Computed values

[r2SCAN with spin–orbit coupling] trigonal Cs2CuVCl6 (No. 164): Cu orbital moment for magnetization along the c axis = 0.009 μ_B
[HSE06 with spin–orbit coupling] junction between In0.375Ga0.625P0.375Sb0.625 and InSb0.0625P0.9375, pseudomorphic on InSb0.0625P0.9375(001): conduction band offset (InSb0.0625P0.9375 relative to In0.375Ga0.625P0.375Sb0.625) = -0.324 eV, calculated band gap of In0.375Ga0.625P0.375Sb0.625 = 0.717 eV